Simulation summary

DFT (r2SCAN) predicts that KPt₄Cu in P6̄m2, #187 has a volume of 18.0 Å³/atom.
DFT (r2SCAN) gives BaLaFe₈ in I4/mmm, #139 a volume of 19.3 Å³/atom.